According to LAK on r2SCAN geometries, a Zn atom (bonded to 5 O at 1.98 to 2.25 Å) in amorphous GaZnO_x (Ga/Zn = 1/1) (quenched, defect-free, sample ID 4) (remark: such values missed their lab check; a learned potential made the glass) has a ⁶⁷Zn quadrupolar coupling constant C_Q of 14.1 MHz.
At the r2SCAN+rVV10 level, the reaction SiH3* → SiH3(g) (desorption of a radical) at a surface C atom on otherwise H-passivated C(111) diamond surface (with an H-terminated C neighbour, 0.88 nm² supercell) shows a r_C-Si of the bond to be broken, before breaking of 1.96 Å.
At the optB86b-vdW on r2SCAN geometries level, Be migration by the vacancy mechanism in Mo3Al (Pm-3n) (starting from Be on Mo's site and a vacancy of Mo, whose lowest pair has Be moved to Al's site) (remark: the same calculation in r2SCAN missed its lab check; an upper bound) shows an activation energy of diffusion at a fixed vacancy concentration of 1.98 eV.
At the HSE level, Ga-site Re in corundum-type gallium sesquioxide (remark: a further charge may be stable) shows a highest stable defect charge state of 4 e and a minimum stable charge state of 0.00 e.
At the r²SCAN level, AlP (F-43m) with Zn on 1.56% of the Al sites (3.8×10²⁰ cm⁻³) (periodic array of neutral dopants, at the undoped r2SCAN lattice) (remark: not checked against measurements) shows a mean lattice strain Δa/a on cell relaxation of -0.007 %, a fractional lattice constant change divided by dopant number density of -0.18 Å³ and a computed bandgap shift caused solely by the dopants' lattice strain of 0.000 eV.
At the optB86b-vdW on r2SCAN geometries level, Al-site Ga in tetragonal Ru2Al3 (I4/mmm) (most stable of the symmetry-inequivalent sites) (remark: not checked against measurements) shows a Ga impurity formation energy, referenced to bulk Ga and bulk Al of 0.58 eV.
According to PBEsol ΔSCF on r2SCAN+rVV10 geometries, a C atom (in C2H5Zn; bonded to 3 H and C) of the adsorbed product of the step O-H* + ZnEt2 → O-ZnEt* + C2H6 on hydroxylated rutile SnO2(110), with 4.7 terminal OH and 4.7 bridging OH per nm² (coverage 0.78 per nm²) (remark: not checked against measurements; the product may have lower forms) has a C 1s chemical shift with respect to C bonded to 3 H and C in diethylzinc vapor of -0.93 eV.
According to r2SCAN-D4//ωB97X-D3(BJ), the gas-phase dissociative ionization e⁻ + Ir(NMe2) → Ir + NMe2⁺ (rearranged) + 2 e⁻ (remark: not checked against measurements) has a thermochemical onset at 0 K of 8.93 eV.
According to r2SCAN on r2SCAN+rVV10 geometries, a Cl atom (bonded to Cl, and to Al of the surface) of intact adsorbed Cl2 on a-Al2O3 with F coverage of 7.2 nm⁻² (at a coverage of 0.90/nm²) (remark: one small patch, and a learned potential made the glass; the surface is metastable, as it has a lower form) has a ground-state q_Bader(Cl) of -0.10 e.
At the r2SCAN+rVV10 level, the reaction Hf-O + H2 → Hf-H + H-O of one molecule with one Hf-O bond in a-HfAl2O5 (at one 2.07 Å Hf–O bond chosen for a low-energy product, with the attacked Hf bonded to 7 O and the leaving O bonded to 2 Al and 1 Hf at 103° and 104° to the bond) (remark: this method missed its lab check on reaction energies; a learned potential made the glass; other bonds change too; the search is unsure in glasses with a metal; the attacked bond doesn't fully break) shows a reaction energy relative to the gas-phase molecule and the pristine glass (negative = exothermic) of 0.52 eV.
At the PBEsol with a finer k-mesh on r2SCAN+rVV10 geometries level, an orthorhombic (Pca2_1) Hf0.5Zr0.5O2(001) ferroelectric capacitor with Ti-terminated TiN(111) electrodes at zero bias (8 cation planes thick, ordered alloy, rock-salt TiN strained to fit the film, abrupt single-domain model, polarization counted from cubic fluorite, with Hf in place of all the outermost cations at its top interface) (remark: not checked against measurements) shows a ΔE (Pup state minus P_down state) of 0.21 J m⁻².
At the ωB97X-D3(BJ) level, the saddle point for the gas-phase WHF5 + H2 → WH2F4 + HF protonolysis reaction (along the singlet reaction coordinate) shows an incipient H–F bond distance of 1.19 Å and a MBO of the forming H–F bond of 0.40.
At the GGA-PBEsol level, random substitution of iridium by magnesium in cubic iridium (Fm-3m) (c = 2.9/100 per lattice site) shows a minimum Mg–Mg nearest-neighbor distance of 2.74 Å, a minimum Mg–Ir nearest-neighbor distance of 2.68 Å and a minimum Ir–Ir nearest-neighbor distance of 2.65 Å.
According to rev-vdW-DF2, CH3OH* → CH2OH* + H* on Si-terminated HfSi(210) (b < c < a) (remark: not checked against measurements) has a reaction energy with each species adsorbed separately of 0.71 eV.
At the r2SCAN ΔSCF on r2SCAN+rVV10 geometries level, a C atom (bonded to H, N and C, and to Mo of the surface; one of 2 alike) of intact adsorbed imidazole on bare Mo(110) (coverage 0.89 per nm²) (remark: not checked against measurements) shows a core-level C 1s binding-energy shift (relative to C bonded to H, C and N in gaseous imidazole, a mean over 2 such atoms, after adding the adsorbate-free surface's work function) of -1.76 eV, an initial-state part of the C 1s shift (relative to C bonded to H, C and N in gaseous imidazole, a mean over 2 such atoms, after adding the adsorbate-free surface's work function) of 1.62 eV and a final-state (screening) part of the C 1s shift (relative to C bonded to H, C and N in gaseous imidazole, a mean over 2 such atoms, after adding the adsorbate-free surface's work function) of -3.38 eV.
According to r2SCAN+rVV10, a B1-MgO/B1-ZnO (110) superlattice (3 and 1 cation planes in turn, stress-free, space group Pmmm) (remark: not checked against measurements) has an O contribution to the valence band maximum of 0.70, a Zn contribution to the valence band maximum of 0.29, a fraction of O character at the bottom of the conduction band of 0.44, a fraction of Zn character at the bottom of the conduction band of 0.37 and a fraction of Mg character at the bottom of the conduction band of 0.19.